DFT results

- B10N4O9 (P-6): DFT-r2SCAN compression modulus 49 GPa
- K3CaHP2O8 (C2/m): DFT-r2SCAN compression modulus 58 GPa
- AlCd2O6Ta (P21/c): DFT-r2SCAN compression modulus 212 GPa
- N3Re5V (P63mc): DFT-r2SCAN compression modulus 405 GPa